Calculated properties

Task: estimate the r²SCAN+U result for Ba3CrO9Ti2 in C2/m.
Answer: average electron effective mass 0.95 m_e

Task: estimate the HSE06 + SOC result for Ag6O8SSi in I41/amd.
Answer: average electron effective mass 0.64 m_e

Task: estimate the r2SCAN result for AlH2Na3O9P2 in C2/m.
Answer: average electron effective mass 0.53 m_e

Q: What does r2SCAN give for Cu2S2TeZr in C2/m?
A: The average electron effective mass is 0.69 m_e.

Task: estimate the r²SCAN+rVV10 result for Br4Cl2HfRb2 in C2/m.
Answer: average electron effective mass 1.60 m_e

Q: What does r²SCAN+U give for NiO6PbTe in P-31c?
A: The average electron effective mass is 0.26 m_e.

Q: What does r²SCAN+rVV10 give for Cs3O4Sb in Pnma?
A: The average electron effective mass is 0.47 m_e.

Q: What does r²SCAN+rVV10 give for C18H18N4O8S2Zn in P-1?
A: The average electron effective mass is 23.00 m_e.

Task: estimate the r²SCAN+rVV10 result for cubic C4HgN4Rb2.
Answer: average electron effective mass 8.40 m_e

Task: estimate the r2SCAN result for Cs3Hg2F7 in I4/mmm.
Answer: average electron effective mass 0.55 m_e

Q: What does r²SCAN+rVV10 give for FrGdHgS3 in Cmcm?
A: The average electron effective mass is 0.35 m_e.

Q: What does r2SCAN give for LaMgO6RuSr in Pc?
A: The average electron effective mass is 22.00 m_e.

Task: estimate the r2SCAN result for Na2Se3Ti in P21/m.
Answer: average electron effective mass 2.10 m_e

Task: estimate the r²SCAN+U result for eveite AsHMn2O5.
Answer: average electron effective mass 0.46 m_e

Task: estimate the r2SCAN result for As2BaF22Xe5 in Fmmm.
Answer: average electron effective mass 1.70 m_e

Task: estimate the r²SCAN+rVV10 result for AlH8N4Rb in P4/n.
Answer: average electron effective mass 0.43 m_e